According to DFT-PBEsol, Mg3Zn4S5Se2 [R3m] has a lowest zone-centre optic mode frequency (negative when imaginary) of 27.46 cm^-1.

According to DFT-HSE06, HfSb$_2$ [I4/mcm] has a theoretical bandgap of 0.00 eV.